DFT results

formula, symmetry, case, functional, remark, highest optical phonon frequency at Γ [cm-1]
cubic LiBeP, #216, -, LDA, without LO-TO splitting, 484
MgCd3Te4, Pmm2, +2.4% shear strain between [001] and [010], HSE06, without LO-TO splitting, 251
cubic Mo6ZnSi, #200, -, PET-MAD-S 1.6 (machine-learned potential), without LO-TO splitting, 392
trigonal Zr4Sn2CN, #164, -, PET-OMat-S (machine-learned potential), without LO-TO splitting, 561
tetragonal CaMnSn, #129, using the CaRhSn cell parameters, HSE06, without LO-TO splitting, 236
trigonal TiMnTe4, #164, strained +1.5% in shear between [11-20] and [0001], rVV10, without LO-TO splitting, 258
Ti2NbV2Fe, C2/m, -4.5% biaxial strain in the (100) plane, GGA-PBEsol, without LO-TO splitting, 416
rhombohedral LiScSn2O6, #146, "ε_[0001] = -2.4%, uniaxial", HSE06, without LO-TO splitting, 727
tetragonal MgZrRuCu, #99, -, GGA-PBEsol, without LO-TO splitting, 316
tetragonal Pd2AuZn3, #123, "(001) biaxial strain, ε = +0.5%", PET-OMAD-S (machine-learned potential), without LO-TO splitting, 202
cubic MgZrCuZn, #216, -, HSE06, without LO-TO splitting, 263
orthorhombic CoPtSi2, #31, -, GGA-PBEsol, without LO-TO splitting, 487